First-principles data

Sc₃Cu₄ (space group I4/mmm), +1.6% biaxial strain in the (001) plane, other dimensions held / HISS / calculated band gap Eg: 0.00 eV
In₅AlP₅Sb (space group Pmm2), +2% uniaxial strain along [100], other dimensions held / DFT (PBEsol) (remark: doubtful: the gap is so narrow that the bands may be crossed or inverted) / calculated band gap Eg: 0.08 eV
C₆H₁₁NSe₅ (space group P1), at 8 GPa / HSE06+D3 / calculated band gap Eg: 1.70 eV
SrTi₂ZrO₆ (space group P4/mmm) / DFT (PBEsol) / calculated band gap Eg: 0.00 eV